| Compound | Case | Theory | Remark | Large-signal permittivity along a over ±1 MV/cm | P_a(1 MV/cm) − P_a(0) [μC/cm2] | Stored energy density at 1 MV/cm along a [J/cm³] |
|---|---|---|---|---|---|---|
| anatase (TiO₂)_8 containing 2 substitutional Zr at Ti positions | stress-free P1̄ structure, single quasirandom configuration, ideal anatase frame with a ≤ b, single-domain state at fixed strain and 0 K | DFT (PBEsol) | the same calculation in r2SCAN+rVV10 missed its lab check; seems to include a switch that may be irreversible | 105 | 9.19 | 4.21 |